Calculated properties

an As dangling bond (backed by one Al, one Ga and one In) with added H near the interface of Al2O3 on As-terminated In0.5Ga0.5As(001), 1.1 Å into the In0.5Ga0.5As from interface 1, the upper As-terminated (001) face of In0.5Ga0.5As against Al2O3 by HSE06 hybrid DFT (remark: one site in one model; a lower structure may be missing; not checked against measurements) => binding energy E_b referenced to an isolated H atom, positive for a bound state, with the defect charge unchanged at 0 2.80 eV, binding energy with respect to free atomic hydrogen (positive if favorable) for a Fermi level at the In₀.₅Ga₀.₅As valence band edge 2.24 eV, H removal energy referenced to the free atom at E_F = (E_c + E_v)/2 of In₀.₅Ga₀.₅As (positive if bound) 2.50 eV, hydrogen binding energy referenced to the isolated atom in the n-type limit (Fermi energy at the CBM of In₀.₅Ga₀.₅As, positive if favorable) 2.76 eV